DFT results

Within r2SCAN meta-GGA, diffusion of the Co vacancy along the Σ3 (112)[1-10] symmetric tilt grain boundary in fluorite CoSi2 (remark: not checked against measurements) is found to have an energy of the defect at the boundary minus that of the same defect in bulk CoSi2 of -0.82 eV. diffusion of the Co self-interstitial along the coincidence interface of Si-terminated CoSi2(111) with β-Si3N4(0001) (commensurate 4:1 interface supercell, rotated 0°, Si3N4 strained -1.2%/-1.2%) was studied in DFT (PBEsol) (remark: the same calculation in r2SCAN missed its lab check; an idealized interface; not relaxed in its magnetic state), where its energy of the defect at the boundary minus that of the same defect in bulk CoSi2 equals 0.16 eV. Within r2SCAN meta-GGA, diffusion of the Si vacancy along the coincidence interface of Si-terminated CoSi2(111) with N-terminated WC-type TaN(0001) (commensurate 7:12 interface supercell, rotated 10.9°, TaN strained -2.2%/-2.2%) (remark: this method missed its lab check; an idealized interface; a lower structure may exist; the clean interface may be only metastable) is found to have an energy of the defect at the boundary minus that of the same defect in bulk CoSi2 of -1.40 eV.